Computed values

bond cleavage in SiH$_{2}$I$_{2}$* giving SiH$_{2}$I* + I* on Si-terminated C54-TiSi$_{2}$(111) after preadsorption of 10.3 Cl atoms nm⁻², 1.36 nm² surface supercell / rev-vdW-DF2 (remark: this method missed its lab check on clean surfaces' barriers; the layer has a lower arrangement that the search missed; the barrier may be too high, as the path starts above the reactants' lowest state; the surface itself rearranges; counts from the reactant's rearranged layer; the top may be too high, as its layer is in a higher form than the reactant's; may include a further rebuilding of the surface; no saddle was found on the path) / apparent activation energy along the proposed path, relative to the reactant in the gas phase 1.81 eV
orthorhombic Sb$_{2}$Se$_{3}$ [Pnma], Al at an interstitial site (Al$_{\mathrm{i}}$) / DD-RSH-CAM (remark: this charge state isn't settled) / Al–Se nearest-neighbour bond length for charge +3 2.36 Å / Al–Se nearest-neighbour bond length for charge +1 2.36 Å
interstitial F at the coincidence interface of Si-terminated NiSi2(111) with Si-terminated 3C-SiC(111), one solute atom per 1.13 nm², matched at 9:13 surface cells, rotated by 13.9°, SiC strained by 2.9% and 2.9% / r2SCAN (remark: not checked against measurements; an idealized interface, with no sites tried inside the SiC; the conductor would break within itself first; includes a transfer of charge that parted faces wouldn't have) / surface segregation energy of an interstitial solute from bulk NiSi$_{2}$ onto the SiC fracture surface (< 0 when bound) -5.37 eV
zinc-blende GaAs [F-43m], As on Ga's site next to Ga on As's site, charge +1, spin 1/2, about Cs symmetry, nucleus: As with 4 Ga at 2.44 to 2.48 Å, 3.98 Å from the atom with the most spin, mean of 2 alike / PBEsol on HSE06 geometries (remark: probably depends on the cell's size; sensitive to the k-mesh; the isotropic part lacks core polarization; in a test radical the isotropic part was over 25% off the all-electron value) / ⁷⁵As isotropic hyperfine coupling constant a$_{iso}$ 34.4 MHz / ⁷⁵As anisotropic HFCC (A∥ − A$_{iso}$)/2 23.2 MHz